Computed values

amorphous HfO2 with 6.7 OH per nm², inhibitor layer of FC6H4NH2 (bound by FC6H4NH2 + OH* → C6H5NF* + H2O), 1.19 nm² cell; rev-vdW-DF2//r2SCAN+rVV10 (remark: r2SCAN+rVV10 missed its lab check on layers' densities and losses; one patch of a glass that a learned potential made); reaction energy per added molecule (from 0 to 0.8 per nm²): 0.34 eV
bare ruthenium(0001), tris(acetylacetonato)iridium adsorbed on a full inhibitor layer of (dimethylamino)trimethylsilane (bound by SiMe3(NMe2) → SiC5H14N* + ½ H2; 1.9 per nm²), less one molecule per cell,, 1.57 nm² supercell, gas pressure 10 Pa; transition-state theory on optB88-vdW//r2SCAN+rVV10 (remark: not checked against measurements; with estimated vibrations); log10 of the equilibrium fractional coverage by the intact molecule, ignoring reactions (250 °C): -6.9
amorphous SiO₂ surface bearing 4.1 OH groups per nm², reaction Mo(MeCp)(CO)2(NO) → Mo(MeCp)(CO)(NO)* + CO (Mo(MeCp)(CO)2(NO) = dicarbonyl(methylcyclopentadienyl)(nitrosyl)molybdenum) at a full inhibitor layer of (dimethylamino)trimethylsilane (bound by SiMe3(NMe2) + H* → SiC3H9* + C2H7N; 2.8 per nm²), surface cell area 1.45 nm²; r2SCAN+rVV10 (remark: one patch of a glass that a learned potential made; the slab has a lower form); Bader charge of the reacting O atom at the transition state: -1.67 e; Bader charge of the reacting Mo atom at the transition state: 1.50 e; Bader charge of the reacting C atom at the transition state: 1.16 e
clean TiN(100) surface, reaction AlH3(NMe3) → AlH2(NMe3)* + H* (AlH3(NMe3) = trihydrido(trimethylamine)aluminium), 1.16 nm² supercell, gas pressure 10 Pa; transition-state theory on rev-vdW-DF2//r2SCAN+rVV10 (remark: this method missed its lab check on sticking probabilities; its electronic state is in doubt; the product can fall back, so it assumes a further step that takes 1 s; with estimated vibrations); log10 of the net rate per site in s⁻¹, ignoring competing reactions (150 °C): -11.1; log10 of the net rate per site in s⁻¹, ignoring competing reactions (250 °C): -9.1; log10 of the net rate per site in s⁻¹, ignoring competing reactions (350 °C): -7.8; log10 of the net rate per site in s⁻¹, ignoring competing reactions (450 °C): -8.0
bare tungsten(110), (cyclopentadienyl)tris(dimethylamido)hafnium adsorbed on a full inhibitor layer of butyltrihydroxysilane (bound by Si(nBu)(OH)3 → SiC4H11O3* + ½ H2; 5.4 per nm²), surface cell area 1.48 nm²; rev-vdW-DF2//r2SCAN+rVV10 (remark: not checked against measurements); molecular adsorption energy (negative if bound): -0.47 eV
bare copper(111), reaction [C4H7O2]* + Ru(EtCp)2 → EtCp* + [C4H7O2]Ru(EtCp)* (Ru(EtCp)2 = bis(ethylcyclopentadienyl)ruthenium) at a full inhibitor layer of butanoic acid (bound by nPrCOOH → C4H7O2* + ½ H2; 6.1 per nm²), 1.48 nm² supercell, gas pressure 10 Pa; transition-state theory on r2SCAN+rVV10 (remark: not checked against measurements; a surface atom is drawn up, over an unknown barrier; from a constrained structure, not a true saddle; the final products' energy is unknown; with estimated vibrations); log10 of the net rate per site in s⁻¹, ignoring competing reactions (150 °C): -83.6; log10 of the net rate per site in s⁻¹, ignoring competing reactions (250 °C): -67.7; log10 of the net rate per site in s⁻¹, ignoring competing reactions (350 °C): -56.9
bare molybdenum(110), reaction AlCl3 → AlCl* + Cl* + Cl* (in which further bonds part too), surface cell area 1.12 nm²; r2SCAN+rVV10 (remark: not checked against measurements; other bonds change too); reaction energy (from the separated reactants to the adsorbed products): -3.89 eV